DFT results

Crystal, Space group, System, Method, Calculated smallest direct gap [eV]
C7H9N, Fdd2, at p = 1.5 GPa, DD-r²SCANH, 6.932